Relaxed structures from a DFT study of these cases:
- the etch step (*Ge)(*Si)SiCl2 + Cl2(g) → (*Ge)SiCl3 + *SiCl (Cl2 breaking the Si-Si back bond; once the site has reacted with 1 Cl2; Ge in place of one of the site's Si neighbours) on Si(100)-(2×1), with one Cl on each dimer atom
- the etch step Cl2(g) → Cl (held as an anion, near the surface but with no covalent bond to it) + Cl (on the site's neighbour Si and the site's own Si), with the surface's Si-Si (the named bond) parted (the first reaction of Cl2 near the Si-Si back bond of (*Ge)(*Si)SiCl2; once the site has reacted with 1 Cl2; Ge in place of one of the site's Si neighbours) on Si(100)-(2×1), with one Cl on each dimer atom

They can include metastable forms, forms that only their symmetry keeps from distorting, and reference structures, such as a clean host or a free molecule. Many lattices were held, and may come from another functional. Learned potentials proposed many of the starting structures, and made any amorphous part.

A slab (12 Cl, 1 Ge, 16 H and 55 Si atoms), relaxed in r2SCAN+rVV10 with the first 32 atoms held:
84
Lattice="10.8715 0 0 0 10.8715 0 0 0 25" pbc="T T F"
H 0.805 0.805 6.004
H 6.24 0.804 6
H 1.913 1.913 6.004
H 7.35 1.914 6
H 3.523 3.523 6.004
H 8.958 3.522 6
H 4.63 4.63 6.004
H 10.068 4.632 6
H 0.804 6.24 6
H 6.241 6.241 6.004
H 1.914 7.35 6
H 7.348 7.348 6.004
H 3.522 8.958 6
H 8.959 8.959 6.004
H 4.632 10.068 6
H 10.066 10.066 6.004
Si 0 0 6.927
Si 5.436 0 6.927
Si 2.718 2.718 6.927
Si 8.154 2.718 6.927
Si 0 5.436 6.927
Si 5.436 5.436 6.927
Si 2.718 8.154 6.927
Si 8.154 8.154 6.927
Si 4.077 1.359 8.286
Si 9.513 1.359 8.286
Si 1.359 4.077 8.286
Si 6.795 4.077 8.286
Si 4.077 6.795 8.286
Si 9.513 6.795 8.286
Si 1.359 9.513 8.286
Si 6.795 9.513 8.286
Si 8.135 0.02 9.638
Si 5.438 2.708 9.638
Si 8.203 5.397 9.609
Si 2.674 5.452 9.65
Si 0.02 8.119 9.637
Si 5.416 8.174 9.621
Si 2.715 0.01 9.668
Si 0.017 2.73 9.671
Si 6.862 6.816 10.844
Si 4.047 4.074 10.938
Si 9.538 9.518 10.907
Si 6.794 1.385 11.043
Si 4.032 9.47 11.037
Si 1.418 1.429 11.054
Si 9.516 4.068 11.061
Si 1.291 6.737 11.093
Si 5.492 5.454 12.092
Si 8.192 8.139 12.223
Si 0 0.004 12.25
Si 5.398 10.868 12.348
Si 2.629 8.119 12.443
Si 8.163 2.736 12.454
Si 2.802 2.809 12.48
Si 10.773 5.42 12.547
Si 4.281 6.825 13.505
Si 6.849 9.507 13.55
Si 6.729 4.223 13.636
Si 9.508 1.234 13.718
Si 1.256 9.555 13.729
Si 4.144 1.346 13.797
Si 9.396 6.884 13.831
Ge 1.241 3.981 13.994
Si 5.904 7.825 14.789
Si 2.28 0.408 14.945
Cl 4.023 5.23 14.896
Si 7.478 6.051 14.929
Si 8.541 10.324 14.882
Si 0.427 1.959 15.012
Si 10.29 8.739 14.984
Si 5.667 2.697 15.059
Cl 7.53 2.328 15.925
Cl 2.052 7.234 15.909
Si 1.448 5.27 16.051
Cl 10.325 5.31 16.512
Cl 5.167 8.275 16.646
Cl 4.623 2.913 16.808
Cl 7.824 10.341 16.818
Cl 7.355 5.626 16.947
Cl 2.711 10.731 16.878
Cl 10.778 2.014 17.006
Cl 10.49 8.656 17.036
Cl 2.254 4.621 17.8

A slab (12 Cl, 1 Ge, 16 H and 55 Si atoms), relaxed in r2SCAN+rVV10 with the first 32 atoms held:
84
Lattice="10.8715 0 0 0 10.8715 0 0 0 27.5" pbc="T T F"
H 0.805 0.805 6.004
H 6.24 0.804 6
H 1.913 1.913 6.004
H 7.35 1.914 6
H 3.523 3.523 6.004
H 8.958 3.522 6
H 4.63 4.63 6.004
H 10.068 4.632 6
H 0.804 6.24 6
H 6.241 6.241 6.004
H 1.914 7.35 6
H 7.348 7.348 6.004
H 3.522 8.958 6
H 8.959 8.959 6.004
H 4.632 10.068 6
H 10.066 10.066 6.004
Si 0 0 6.927
Si 5.436 0 6.927
Si 2.718 2.718 6.927
Si 8.154 2.718 6.927
Si 0 5.436 6.927
Si 5.436 5.436 6.927
Si 2.718 8.154 6.927
Si 8.154 8.154 6.927
Si 4.077 1.359 8.286
Si 9.513 1.359 8.286
Si 1.359 4.077 8.286
Si 6.795 4.077 8.286
Si 4.077 6.795 8.286
Si 9.513 6.795 8.286
Si 1.359 9.513 8.286
Si 6.795 9.513 8.286
Si 8.139 0.014 9.637
Si 0.002 2.721 9.631
Si 5.454 2.693 9.644
Si 8.158 5.422 9.638
Si 2.694 5.463 9.634
Si 0.027 8.133 9.64
Si 5.408 8.173 9.634
Si 2.731 0 9.669
Si 4.065 4.081 10.912
Si 6.767 6.797 10.931
Si 9.527 9.518 10.921
Si 1.372 1.399 10.992
Si 9.52 4.058 11.007
Si 6.792 1.338 11.064
Si 1.376 6.806 11.072
Si 4.073 9.496 11.069
Si 8.124 8.181 12.221
Si 2.711 2.83 12.325
Si 5.415 5.405 12.255
Si 0.027 10.847 12.271
Si 8.217 2.674 12.402
Si 10.829 5.442 12.385
Si 2.755 8.131 12.501
Si 5.428 10.852 12.464
Si 6.833 4.127 13.6
Si 9.433 6.849 13.625
Si 9.592 1.268 13.73
Si 3.986 1.42 13.685
Si 4.197 6.695 13.796
Si 1.32 9.548 13.772
Si 6.877 9.464 13.752
Ge 1.352 4.173 13.866
Si 5.448 2.785 14.887
Si 7.706 5.888 14.887
Si 6.035 7.625 14.946
Si 10.342 8.584 14.888
Si 2.21 0.531 14.956
Si 0.461 2.21 14.989
Si 8.717 10.32 14.96
Si 2.6 5.758 15.306
Cl 2.521 7.781 15.978
Cl 6.519 1.574 16.127
Cl 4.566 4.044 16.28
Cl 8.162 5.219 16.777
Cl 10.422 7.897 16.831
Cl 2.789 0.157 16.898
Cl 10.696 2.438 16.927
Cl 5.749 8.168 16.921
Cl 8.571 10.518 17.011
Cl 1.862 5.053 17.12
Cl 4.784 6.125 19.011
Cl 3.949 4.758 20.203

A slab (12 Cl, 1 Ge, 16 H and 55 Si atoms), relaxed in r2SCAN+rVV10 with the first 32 atoms held:
84
Lattice="10.8715 0 0 0 10.8715 0 0 0 27.5" pbc="T T F"
H 0.805 0.805 6.004
H 6.24 0.804 6
H 1.913 1.913 6.004
H 7.35 1.914 6
H 3.523 3.523 6.004
H 8.958 3.522 6
H 4.63 4.63 6.004
H 10.068 4.632 6
H 0.804 6.24 6
H 6.241 6.241 6.004
H 1.914 7.35 6
H 7.348 7.348 6.004
H 3.522 8.958 6
H 8.959 8.959 6.004
H 4.632 10.068 6
H 10.066 10.066 6.004
Si 0 0 6.927
Si 5.436 0 6.927
Si 2.718 2.718 6.927
Si 8.154 2.718 6.927
Si 0 5.436 6.927
Si 5.436 5.436 6.927
Si 2.718 8.154 6.927
Si 8.154 8.154 6.927
Si 4.077 1.359 8.286
Si 9.513 1.359 8.286
Si 1.359 4.077 8.286
Si 6.795 4.077 8.286
Si 4.077 6.795 8.286
Si 9.513 6.795 8.286
Si 1.359 9.513 8.286
Si 6.795 9.513 8.286
Si 8.128 0.031 9.625
Si 5.447 2.706 9.643
Si 2.697 5.446 9.64
Si 8.184 5.409 9.643
Si 0.033 8.125 9.632
Si 5.42 8.15 9.614
Si 2.722 0.012 9.663
Si 10.86 2.735 9.662
Si 4.066 4.079 10.945
Si 6.799 6.793 10.912
Si 9.53 9.531 10.873
Si 1.385 1.424 11.015
Si 4.066 9.467 11.009
Si 6.796 1.373 11.054
Si 9.5 4.059 11.088
Si 1.357 6.766 11.066
Si 10.843 0.018 12.229
Si 5.44 5.426 12.24
Si 8.171 8.18 12.18
Si 2.787 2.78 12.404
Si 2.696 8.149 12.439
Si 5.446 10.808 12.351
Si 8.11 2.735 12.503
Si 10.855 5.431 12.47
Si 9.398 6.842 13.644
Si 4.34 6.913 13.644
Si 6.962 9.552 13.638
Si 4.036 1.228 13.677
Si 9.574 1.323 13.722
Si 1.212 9.526 13.675
Si 6.637 4.136 13.772
Ge 1.397 4.108 13.946
Si 2.187 0.385 14.903
Si 7.657 5.937 14.93
Si 6.107 7.83 14.895
Si 10.27 8.614 14.89
Si 8.707 10.394 14.937
Si 0.497 2.119 14.988
Si 5.263 2.633 15.054
Cl 4.438 5.588 15.741
Cl 2.234 7.533 15.744
Si 2.322 5.474 15.775
Cl 6.708 1.962 16.302
Cl 3.642 2.808 16.381
Cl 5.551 8.489 16.748
Cl 8.328 5.341 16.761
Cl 2.554 10.61 16.82
Cl 10.765 2.291 16.938
Cl 10.381 8.078 16.877
Cl 8.424 10.535 16.965
Cl 1.588 5.048 17.591
Cl 5.137 5.033 18.241

A slab (12 Cl, 1 Ge, 16 H and 55 Si atoms), relaxed in r2SCAN+rVV10 with the first 32 atoms held:
84
Lattice="10.8715 0 0 0 10.8715 0 0 0 27.5" pbc="T T F"
H 0.805 0.805 6.004
H 6.24 0.804 6
H 1.913 1.913 6.004
H 7.35 1.914 6
H 3.523 3.523 6.004
H 8.958 3.522 6
H 4.63 4.63 6.004
H 10.068 4.632 6
H 0.804 6.24 6
H 6.241 6.241 6.004
H 1.914 7.35 6
H 7.348 7.348 6.004
H 3.522 8.958 6
H 8.959 8.959 6.004
H 4.632 10.068 6
H 10.066 10.066 6.004
Si 0 0 6.927
Si 5.436 0 6.927
Si 2.718 2.718 6.927
Si 8.154 2.718 6.927
Si 0 5.436 6.927
Si 5.436 5.436 6.927
Si 2.718 8.154 6.927
Si 8.154 8.154 6.927
Si 4.077 1.359 8.286
Si 9.513 1.359 8.286
Si 1.359 4.077 8.286
Si 6.795 4.077 8.286
Si 4.077 6.795 8.286
Si 9.513 6.795 8.286
Si 1.359 9.513 8.286
Si 6.795 9.513 8.286
Si 8.139 0.012 9.637
Si 0.003 2.721 9.63
Si 5.455 2.69 9.644
Si 8.158 5.422 9.636
Si 2.695 5.462 9.635
Si 0.027 8.131 9.64
Si 5.407 8.175 9.636
Si 2.732 -0.001 9.668
Si 4.064 4.077 10.913
Si 6.767 6.794 10.929
Si 9.525 9.513 10.921
Si 1.37 1.394 10.99
Si 9.522 4.058 11.005
Si 6.792 1.336 11.064
Si 1.379 6.806 11.072
Si 4.074 9.501 11.074
Si 8.119 8.179 12.221
Si 2.705 2.826 12.324
Si 5.418 5.398 12.251
Si 0.027 10.841 12.27
Si 8.222 2.67 12.396
Si 10.829 5.443 12.384
Si 2.756 8.131 12.501
Si 5.426 10.858 12.474
Si 6.841 4.122 13.594
Si 9.432 6.85 13.621
Si 9.589 1.261 13.725
Si 3.977 1.428 13.697
Si 4.201 6.692 13.786
Si 1.319 9.545 13.775
Si 6.869 9.457 13.756
Ge 1.343 4.163 13.866
Si 5.449 2.797 14.891
Si 7.709 5.885 14.88
Si 10.339 8.583 14.889
Si 2.204 0.527 14.964
Si 0.451 2.201 14.991
Si 6.031 7.617 14.954
Si 8.709 10.315 14.956
Si 2.616 5.735 15.296
Cl 2.506 7.738 15.991
Cl 6.49 1.567 16.135
Cl 4.63 4.109 16.284
Cl 8.178 5.212 16.766
Cl 10.409 7.899 16.833
Cl 2.772 0.143 16.907
Cl 10.67 2.427 16.925
Cl 5.727 8.081 16.932
Cl 8.555 10.515 17.005
Cl 1.871 4.996 17.117
Cl 3.964 5.892 19.177
Cl 5.555 6.391 20.281

A slab (12 Cl, 1 Ge, 16 H and 55 Si atoms), relaxed in r2SCAN+rVV10 with the first 32 atoms held:
84
Lattice="10.8715 0 0 0 10.8715 0 0 0 27.5" pbc="T T F"
H 0.805 0.805 6.004
H 6.24 0.804 6
H 1.913 1.913 6.004
H 7.35 1.914 6
H 3.523 3.523 6.004
H 8.958 3.522 6
H 4.63 4.63 6.004
H 10.068 4.632 6
H 0.804 6.24 6
H 6.241 6.241 6.004
H 1.914 7.35 6
H 7.348 7.348 6.004
H 3.522 8.958 6
H 8.959 8.959 6.004
H 4.632 10.068 6
H 10.066 10.066 6.004
Si 0 0 6.927
Si 5.436 0 6.927
Si 2.718 2.718 6.927
Si 8.154 2.718 6.927
Si 0 5.436 6.927
Si 5.436 5.436 6.927
Si 2.718 8.154 6.927
Si 8.154 8.154 6.927
Si 4.077 1.359 8.286
Si 9.513 1.359 8.286
Si 1.359 4.077 8.286
Si 6.795 4.077 8.286
Si 4.077 6.795 8.286
Si 9.513 6.795 8.286
Si 1.359 9.513 8.286
Si 6.795 9.513 8.286
Si 8.138 0.013 9.636
Si 0.005 2.72 9.628
Si 5.455 2.689 9.644
Si 8.157 5.422 9.637
Si 2.695 5.462 9.633
Si 0.026 8.132 9.641
Si 5.407 8.175 9.636
Si 2.732 0 9.67
Si 4.063 4.076 10.91
Si 6.765 6.794 10.931
Si 9.523 9.517 10.921
Si 1.371 1.397 10.993
Si 9.522 4.056 11
Si 6.791 1.333 11.065
Si 1.38 6.806 11.07
Si 4.075 9.502 11.077
Si 5.418 5.392 12.25
Si 8.115 8.185 12.22
Si 2.704 2.833 12.329
Si 0.027 10.843 12.272
Si 8.227 2.665 12.391
Si 10.828 5.443 12.375
Si 2.758 8.128 12.503
Si 5.425 10.86 12.482
Si 6.846 4.114 13.585
Si 9.434 6.853 13.608
Si 9.59 1.26 13.732
Si 3.979 1.441 13.703
Si 4.204 6.683 13.789
Si 1.32 9.546 13.773
Si 6.867 9.455 13.765
Ge 1.335 4.173 13.867
Si 5.468 2.794 14.9
Si 7.721 5.875 14.865
Si 10.34 8.578 14.886
Si 2.205 0.531 14.961
Si 0.454 2.207 14.994
Si 6.035 7.602 14.955
Si 8.713 10.309 14.96
Si 2.601 5.753 15.295
Cl 2.486 7.761 15.969
Cl 6.504 1.51 16.096
Cl 4.739 4.113 16.32
Cl 8.232 5.18 16.731
Cl 10.404 7.878 16.827
Cl 2.774 0.145 16.905
Cl 10.696 2.44 16.934
Cl 5.706 8.039 16.938
Cl 8.567 10.498 17.013
Cl 1.98 5 17.133
Cl 5.851 5.409 19.604
Cl 7.256 6.768 19.956

A slab (12 Cl, 1 Ge, 16 H and 55 Si atoms), relaxed in r2SCAN+rVV10 with the first 32 atoms held:
84
Lattice="10.8715 0 0 0 10.8715 0 0 0 27.5" pbc="T T F"
H 0.805 0.805 6.004
H 6.24 0.804 6
H 1.913 1.913 6.004
H 7.35 1.914 6
H 3.523 3.523 6.004
H 8.958 3.522 6
H 4.63 4.63 6.004
H 10.068 4.632 6
H 0.804 6.24 6
H 6.241 6.241 6.004
H 1.914 7.35 6
H 7.348 7.348 6.004
H 3.522 8.958 6
H 8.959 8.959 6.004
H 4.632 10.068 6
H 10.066 10.066 6.004
Si 0 0 6.927
Si 5.436 0 6.927
Si 2.718 2.718 6.927
Si 8.154 2.718 6.927
Si 0 5.436 6.927
Si 5.436 5.436 6.927
Si 2.718 8.154 6.927
Si 8.154 8.154 6.927
Si 4.077 1.359 8.286
Si 9.513 1.359 8.286
Si 1.359 4.077 8.286
Si 6.795 4.077 8.286
Si 4.077 6.795 8.286
Si 9.513 6.795 8.286
Si 1.359 9.513 8.286
Si 6.795 9.513 8.286
Si 8.138 0.013 9.637
Si 0.004 2.72 9.628
Si 5.455 2.689 9.644
Si 8.157 5.422 9.636
Si 2.696 5.461 9.634
Si 0.026 8.132 9.641
Si 5.407 8.176 9.637
Si 2.733 0 9.669
Si 4.064 4.075 10.911
Si 6.765 6.793 10.93
Si 9.522 9.515 10.922
Si 1.371 1.397 10.99
Si 9.52 4.056 11.001
Si 6.791 1.334 11.067
Si 1.38 6.806 11.069
Si 4.075 9.504 11.077
Si 8.114 8.183 12.223
Si 2.705 2.829 12.327
Si 5.42 5.391 12.25
Si 0.026 10.845 12.269
Si 8.225 2.667 12.394
Si 10.827 5.443 12.375
Si 2.759 8.129 12.5
Si 5.424 10.862 12.484
Si 6.845 4.114 13.593
Si 9.434 6.851 13.613
Si 9.591 1.261 13.729
Si 3.979 1.441 13.709
Si 4.205 6.684 13.785
Si 1.321 9.549 13.768
Si 6.867 9.456 13.766
Ge 1.338 4.169 13.86
Si 5.461 2.8 14.909
Si 7.719 5.878 14.872
Si 10.341 8.583 14.881
Si 2.203 0.529 14.964
Si 0.454 2.208 14.992
Si 6.034 7.604 14.956
Si 8.714 10.313 14.958
Si 2.598 5.752 15.285
Cl 2.488 7.762 15.95
Cl 6.502 1.52 16.107
Cl 4.723 4.116 16.33
Cl 8.213 5.201 16.751
Cl 10.413 7.888 16.825
Cl 2.759 0.129 16.908
Cl 10.689 2.445 16.93
Cl 5.705 8.032 16.942
Cl 8.568 10.5 17.011
Cl 1.95 5.007 17.114
Cl 2.001 7.919 19.542
Cl 3.733 6.997 19.852

A slab (12 Cl, 1 Ge, 16 H and 55 Si atoms), relaxed in r2SCAN+rVV10 with the first 32 atoms held:
84
Lattice="10.8715 0 0 0 10.8715 0 0 0 27.5" pbc="T T F"
H 0.805 0.805 6.004
H 6.24 0.804 6
H 1.913 1.913 6.004
H 7.35 1.914 6
H 3.523 3.523 6.004
H 8.958 3.522 6
H 4.63 4.63 6.004
H 10.068 4.632 6
H 0.804 6.24 6
H 6.241 6.241 6.004
H 1.914 7.35 6
H 7.348 7.348 6.004
H 3.522 8.958 6
H 8.959 8.959 6.004
H 4.632 10.068 6
H 10.066 10.066 6.004
Si 0 0 6.927
Si 5.436 0 6.927
Si 2.718 2.718 6.927
Si 8.154 2.718 6.927
Si 0 5.436 6.927
Si 5.436 5.436 6.927
Si 2.718 8.154 6.927
Si 8.154 8.154 6.927
Si 4.077 1.359 8.286
Si 9.513 1.359 8.286
Si 1.359 4.077 8.286
Si 6.795 4.077 8.286
Si 4.077 6.795 8.286
Si 9.513 6.795 8.286
Si 1.359 9.513 8.286
Si 6.795 9.513 8.286
Si 8.139 0.013 9.637
Si 0.002 2.721 9.63
Si 5.454 2.692 9.644
Si 8.158 5.421 9.638
Si 2.694 5.463 9.636
Si 0.028 8.131 9.639
Si 5.408 8.172 9.633
Si 2.732 0 9.668
Si 4.065 4.08 10.914
Si 6.766 6.794 10.931
Si 9.528 9.515 10.919
Si 1.372 1.398 10.99
Si 9.521 4.058 11.007
Si 6.792 1.339 11.063
Si 1.377 6.805 11.074
Si 4.073 9.495 11.069
Si 8.125 8.177 12.217
Si 2.707 2.83 12.326
Si 5.415 5.403 12.258
Si 0.028 10.845 12.269
Si 8.218 2.674 12.4
Si 10.829 5.44 12.387
Si 2.755 8.131 12.502
Si 5.427 10.852 12.462
Si 6.833 4.123 13.602
Si 9.429 6.845 13.624
Si 9.592 1.266 13.725
Si 3.978 1.415 13.683
Si 6.878 9.463 13.744
Si 4.194 6.694 13.798
Si 1.318 9.547 13.773
Ge 1.351 4.173 13.871
Si 5.446 2.774 14.881
Si 7.701 5.886 14.891
Si 6.033 7.629 14.939
Si 10.339 8.58 14.884
Si 2.203 0.53 14.959
Si 0.456 2.211 14.987
Si 8.718 10.318 14.954
Si 2.603 5.755 15.316
Cl 2.516 7.777 15.983
Cl 6.513 1.55 16.111
Cl 4.577 4.033 16.281
Cl 8.151 5.224 16.784
Cl 10.416 7.889 16.825
Cl 2.776 0.163 16.903
Cl 10.681 2.448 16.921
Cl 5.74 8.203 16.906
Cl 8.579 10.517 17.005
Cl 1.888 5.046 17.138
Cl 4.929 6.141 18.972
Cl 4.305 4.697 20.205

A slab (12 Cl, 1 Ge, 16 H and 55 Si atoms), relaxed in r2SCAN+rVV10 with the first 32 atoms held:
84
Lattice="10.8715 0 0 0 10.8715 0 0 0 25" pbc="T T F"
H 0.805 0.805 6.004
H 6.24 0.804 6
H 1.913 1.913 6.004
H 7.35 1.914 6
H 3.523 3.523 6.004
H 8.958 3.522 6
H 4.63 4.63 6.004
H 10.068 4.632 6
H 0.804 6.24 6
H 6.241 6.241 6.004
H 1.914 7.35 6
H 7.348 7.348 6.004
H 3.522 8.958 6
H 8.959 8.959 6.004
H 4.632 10.068 6
H 10.066 10.066 6.004
Si 0 0 6.927
Si 5.436 0 6.927
Si 2.718 2.718 6.927
Si 8.154 2.718 6.927
Si 0 5.436 6.927
Si 5.436 5.436 6.927
Si 2.718 8.154 6.927
Si 8.154 8.154 6.927
Si 4.077 1.359 8.286
Si 9.513 1.359 8.286
Si 1.359 4.077 8.286
Si 6.795 4.077 8.286
Si 4.077 6.795 8.286
Si 9.513 6.795 8.286
Si 1.359 9.513 8.286
Si 6.795 9.513 8.286
Si 8.132 0.01 9.633
Si 2.704 0.056 9.629
Si 0.003 2.743 9.641
Si 2.693 5.439 9.645
Si 0.033 8.094 9.639
Si 5.431 8.167 9.624
Si 5.438 2.7 9.653
Si 8.177 5.408 9.67
Si 9.499 9.461 10.884
Si 4.117 9.612 10.936
Si 1.354 1.418 11.009
Si 4.013 4.033 10.963
Si 6.74 6.754 10.962
Si 6.811 1.374 11.053
Si 9.594 4.09 11.082
Si 1.36 6.744 11.093
Si 8.158 8.096 12.232
Si 2.755 8.267 12.223
Si 10.83 10.84 12.192
Si 5.346 5.367 12.298
Si 5.449 0.016 12.435
Si 8.234 2.704 12.399
Si 2.698 2.769 12.449
Si 0.047 5.382 12.615
Si 6.843 4.124 13.628
Si 4.163 6.994 13.554
Si 6.879 9.449 13.649
Si 1.321 9.545 13.573
Si 9.509 1.181 13.689
Si 4.029 1.377 13.768
Si 9.451 6.827 13.755
Ge 1.341 3.919 14.185
Si 10.44 8.639 14.847
Si 2.248 0.336 14.922
Si 7.599 5.957 14.922
Cl 2.593 6.839 14.943
Si 5.958 7.703 14.854
Si 8.659 10.232 14.911
Si 0.387 1.856 15.033
Si 5.446 2.842 14.954
Cl 4.597 4.502 15.865
Cl 6.393 1.83 16.445
Si 1.811 4.525 16.606
Cl 2.829 10.45 16.738
Cl 5.334 8.09 16.764
Cl 0.098 8.267 16.794
Cl 10.391 1.659 16.898
Cl 10.689 4.878 16.931
Cl 7.712 5.521 16.929
Cl 8.146 10.153 16.909
Cl 2.427 2.767 17.485
Cl 2.638 5.9 17.9
